Simulation summary

Q: What does r2SCAN+rVV10 give for AlPtBiSe4 (C2/m)?
A: The density ρ is 6.79 g cm⁻³, the E_compound − E_competing phases is 53 meV per atom and the atomization energy per atom is 3.91 eV atom⁻¹.

Task: estimate the r2SCAN result for Zn3Cu2O4 (Cc).
Answer: density ρ 6.04 g cm⁻³, E_compound − E_competing phases 54 meV per atom, atomization energy per atom 3.83 eV atom⁻¹ and electronic density of states at the Fermi level N(E_F) 0.01 per eV per atom

Task: estimate the r2SCAN result for SnSr3OS4 (Cmc21).
Answer: density ρ 3.95 g cm⁻³, E_compound − E_competing phases 41 meV per atom and atomization energy per atom 4.60 eV atom⁻¹

Q: What does r2SCAN give for In5Rh2Co8Ti5 (R-3m)?
A: The max. atomic moment is 1.34 μ_B, the spontaneous magnetization is 0.26 T and the abs(P(E_F)) is 59 %.

Q: What does r2SCAN give for Ru2SmSi2 (I4/mmm) (spin-restricted)?
A: The density ρ is 8.01 g cm⁻³ and the electronic density of states at the Fermi level N(E_F) is 0.419 per eV per atom.

Task: estimate the r2SCAN result for MnAs2O6 (P-31m).
Answer: bulk modulus K 155 GPa

Q: What does r2SCAN give for La2BN3 (Pmmn)?
A: The density ρ is 5.75 g cm⁻³ and the atomization energy per atom is 6.21 eV atom⁻¹.

Q: What does r2SCAN give for Th4NiN4 (P4/nmm)?
A: The E_form is -1.49 eV atom⁻¹.